β-Ga2O3, Ga-site Mo, charge +1, spin 1, on the Ga site with 6 O at a mean 2.00 Å, about C1 symmetry, nucleus: Ga with 4 O at 1.82 to 1.87 Å, 3.36 Å from the atom with the most spin by DD-PBE0 on HSE06 geometries (remark: the isotropic part lacks core polarization) → Fermi contact term for ⁶⁹Ga 34.0 MHz, ⁶⁹Ga anisotropic hyperfine parameter b (A∥ = a + 2b) 1.70 MHz
t-Hf0.5Zr0.5O2 (space group P42/nmc) with 6.25% La on cation sites, 1.56% compensating V_O and 1.56% uncompensated V_O, each per O site, stress-free, Hf15Zr15La2O62 SQS supercell, one configuration by r2SCAN+rVV10 (remark: the tetragonal cell is distorted, and is tetragonal only on average) → average first-shell bond length of La 2.423 Å, average first-shell bond length of Hf 2.123 Å
Bi diffusion along the Σ5 (310)[001] symmetric tilt grain boundary in fcc Rh by DFT-PBEsol (remark: the same calculation in r2SCAN missed its lab check) → E_seg relative to the most stable bulk Rh site (negative = bound) -1.27 eV
α-Al2O3 (R-3c), Ca on Al's site next to a vacancy of O, charge 0, spin 1/2, about C1 symmetry, nucleus: O with 4 Al at 1.87 to 2.04 Å, 1.95 Å from the atom with the most spin by DFT-HSE06 → p-projected spin magnetization within the atom's PAW sphere 0.019 electrons
the aqueous cleavage of the Si-N bond of SiF3-N(CH3)SiH3 (a cluster model of SiCN) by H3PO4, 3 further explicit waters, etchant at 1 mol/L, associative path by PBE0-D3(BJ)/SMD//B3LYP-D4 (remark: this method missed its lab check; the change with temperature is unreliable; rough, as its top isn't a saddle; ωB97M-V's Si-N barriers are far below those from measured etch rates) → common logarithm of the transition-state theory (TST) rate per bond per second in 1 molar etchant at 80 °C 5.4, common logarithm of the transition-state theory (TST) rate per bond per second in 1 molar etchant at 160 °C 4.9
free-standing (111) slab of polar orthorhombic (Pca21) Hf0.5Zr0.5O2 with 6 cation layers, polar axis c, Hf and Zr in alternate planes, with 1 × (OH⁻ added on the positive face and H⁺ added on the negative face), doped with 2 Y for Hf and 1 O vacancy per 45 Å² cell, dopants in the outermost cation layer at the polarization's negative face by PBEsol on r2SCAN+rVV10 geometries (remark: the same calculation in r2SCAN+rVV10 missed its lab check; includes a lasting rearrangement of the host; the doped film is only metastable with the dopants in the middle) → E_seg (vs. film center, negative = favorable) -0.730 eV per Y
polar orthorhombic (Pca21) Hf0.5Zr0.5O2, (011) film at 0% biaxial strain, one quasi-random Hf16Zr16O64 cell by r2SCAN+rVV10 → average anion off-centring along the polar direction, relative to the fluorite sites 0.287 Å
clean anatase TiO2(101) surface, O atom (bonded to C; one of 4 alike) of intact adsorbed Mo(CO)6, surface coverage 0.86 nm⁻² by r2SCAN+rVV10 → interatomic distance between bonded O and C atoms 1.14 Å, height relative to the topmost heavy atom of the surface before adsorption 1.6 Å
free-standing (001) slab of polar orthorhombic (Pca21) ZrO2 with 6 cation layers, polar axis ∥ c, per 1×2 cell of 53 Å²: 2 OH⁻ on the positive face, 2 H⁺ on the negative face, 2 Sc-for-Zr substitutions, 1 O vacancy, with Sc in the surface cation layer at the positive end of the polarization by r2SCAN on r2SCAN+rVV10 geometries (remark: not checked against measurements; includes a lasting rearrangement of the host; sensitive to the arrangement of H) → doping-induced change in the vacuum level difference (positive polar surface minus negative polar surface) 0.14 eV
LiTaO3 (R3c), cleavage on the (10-11) plane, LiNbO3-type structure, a corrugated cut whose sides interlock by 0.60 Å, with O outermost on both sides by PBEsol on rescaled r2SCAN geometries (remark: not checked against measurements; may depend on the slab's thickness; the slab may have begun to change phase, so it may depend on the thickness) → relaxed cleavage energy (sum over both faces, 1×1 cell) 2.88 J m⁻²
HfZrO4 (#7), Hf-site La adjacent to O-site N, polar orthorhombic phase, Hf and Zr in alternate (001) planes, charge 0, at a 4-fold site of O, C1 symmetry, local vibrational mode: the only one, mainly a stretch of O-N by DFT-r2SCAN (remark: its lab check passed, but had no case like this; may lie within the host's longitudinal optical band) → harmonic ¹⁴N → ¹⁵N isotope shift for the defect N atom -12.9 cm⁻¹, Δω_harm (¹⁶O → ¹⁸O at an O site 1.52 Å from the defect N) -18.8 cm⁻¹
gaseous Fe2(StBu)2(NO)4, derived from the crystal (space group C2/m, 1 formula unit per primitive cell) by rev-vdW-DF2 → magnitude of the molecular dipole 0.00 D, Fe-N bond length (avg.) 1.643 Å, Fe-S bond length (avg.) 2.203 Å, mean ligand-bridged Fe–Fe distance 2.637 Å
surface formed by adsorbing HBr on bare GaAs(110) at an areal density of 4.4 nm⁻², removal of one surface atom as AsBr3(g), cell area 1.35 nm² by RPBE//r2SCAN+rVV10 (remark: not checked against measurements; an upper bound) → energy of removal at the most favourable site found, using surface ligands where any are needed 3.33 eV
a Ge dangling bond (backed by three Ge) near the interface of Al2O3 on Ge(001), 0.7 Å into the Ge from interface 1, the upper (001) face of Ge against Al2O3, total charge 0, reaction: Ge-H → H in one of that atom's back bonds by r2SCAN + harmonic transition-state theory (remark: one path at one site in one model; a route with other bond changes is lower; only H's modes are counted; no tunnelling; not checked against measurements) → ratio of forward rate constants for H and D, k_f(H)/k_f(D), at 125 °C 1.5, ratio of forward rate constants for H and D, k_f(H)/k_f(D), at 400 °C 1.5, kinetic isotope effect on the reverse rate constant, k_H/k_D, at 125 °C 1.3, kinetic isotope effect on the reverse rate constant, k_H/k_D, at 400 °C 1.3
hexagonal VN (#187), Sc diffusion by exchange with a vacancy, at a V lattice site with a paired V vacancy, rich limits bounded by the pure elements or by spontaneously forming vacancies, no competing compounds included by optB86b-vdW on r2SCAN geometries (remark: the same calculation in r2SCAN missed its lab check; a structure wasn't relaxed in its final electronic state; diffusion in real samples may be far faster) → Q with thermal equilibrium vacancies (V-rich limit) 6.65 eV, Q with thermal equilibrium vacancies (N-rich limit) 3.91 eV
amorphous In-Zn-O with In:Zn = 1:1, Zn atom (bonded to 3 O and 1 H; to 4 O without the defect; 1.73 Å from the defect) at an O vacancy holding one H (charge +1; as H on metal; the missing O was bonded to 1 In and 2 Zn; nearest metals Zn at 1.7 Å, Zn at 1.9 Å, In at 2.2 Å, Zn at 3.3 Å and Zn at 3.5 Å) by DFT-r2SCAN (remark: such values missed their lab check; a learned potential made the glass) → electric quadrupole interaction constant C_Q(⁶⁷Zn) -8.8 MHz, asymmetry η_Q of the quadrupole coupling tensor 0.83
zinc blende AlN with Zn on 12.5% of the cation sites and Ge on 12.5% of the cation sites, stress-free, one quasi-random Al36Zn6Ge6N48 cell by r2SCAN+rVV10 → effective coordination number of Al 4.0, average first-shell bond length of Al 1.887 Å, effective coordination number of Ge 3.9, average first-shell bond length of Ge 1.871 Å, effective coordination number of Zn 3.9, average first-shell bond length of Zn 2.015 Å
N2(ads) on Si-terminated t-WSi2(112) with preadsorbed Si (14.5 nm⁻²), A = 1.24 nm² by rev-vdW-DF2 (remark: this method missed its lab check on clean surfaces; the surface itself rearranges; the layer rearranges into a lower form than its reference; an adsorbed state may be short-lived; the search may have missed a lower arrangement of the layer) → E_ads (negative if bound) -0.31 eV, adsorption energy penalty vs. the clean surface (positive = weaker binding) -0.19 eV
amorphous oxide with a metal composition of In:Ga:Zn = 2:1:2, Zn atom (bonded to 4 O; 2.69 Å from the defect) at an O vacancy holding one H (charge +1; as H on metal; the missing O was bonded to 1 Ga and 3 Zn; nearest metals Zn at 2.0 Å, Zn at 2.2 Å, Ga at 2.3 Å, Zn at 2.7 Å and Zn at 3.3 Å) by LAK on r2SCAN geometries (remark: such values missed their lab check; a learned potential made the glass) → electric quadrupole interaction constant C_Q(⁶⁷Zn) -29.6 MHz
AlN, N-site C adjacent to Al-site Mg, charge +1, spin 1/2, about C1 symmetry, nucleus: C with 1 N at 1.59 Å, 3 Al at 1.93 to 2.25 Å and 1 Mg at 2.37 Å, part of the defect and with the most spin by DD-PBE0 on HSE06 geometries (remark: this charge is never the stable one) → carbon-13 contact hyperfine coupling 62.4 MHz, dipolar part of the ¹³C hyperfine interaction, (A∥ − A_iso)/2 61.3 MHz, spin density integrated over the atom's Voronoi cell 0.659 electrons
the gas-phase dissociative electron attachment e⁻ + GaMe3(thf) → GaMe2(thf)⁻ (as loosely held pieces) + CH3, thf: tetrahydrofuran by ωB97M-V//ωB97X-D3(BJ) (remark: not checked against measurements) → E_th (thermochemical, 0 K) 2.61 eV
IrH(CO)4 on O-precovered Ir(111) (7.8 O/nm²), A = 1.03 nm² by RPBE//rev-vdW-DF2 (remark: the same calculation in rev-vdW-DF2 missed its lab check on clean surfaces; the layer rearranges into a higher form than its reference, and a lower one may exist; an adsorbed state may be short-lived) → E_ads (negative if bound) 0.82 eV
cubic In2O3, In-site Mo adjacent to an In vacancy, charge +1, spin 1/2, on the In site with 6 O at a mean 2.18 Å and the In site with 6 O at a mean 2.19 Å, about C1 symmetry, nucleus: O with 4 In at 2.16 to 2.22 Å, 2.66 Å from the atom with the most spin by DFT-HSE06 (remark: this charge is never the stable one) → ¹⁷O principal hyperfine coupling constant (smallest in magnitude) 3.31 MHz, oxygen-17 hyperfine interaction tensor eigenvalue with the middle absolute value 3.65 MHz, principal component of A(¹⁷O) with the largest absolute value -27.4 MHz, core spin-polarisation contribution to A_iso(¹⁷O) 8.52 MHz
H interstitial in an amorphous Sn-Zn mixed oxide (Sn:Zn = 1:2 by moles of metal), E_F at CBM, ½H2 as reference state, 154-atom structure no. 5 by HSE06 (relaxed in HSE06) (remark: a learned potential made the glass; not checked against measurements) → site-minimum formation energy, charge +1 -1.00 eV, lowest formation energy over sites at charge -1, considering only hydride configurations at -1 0.40 eV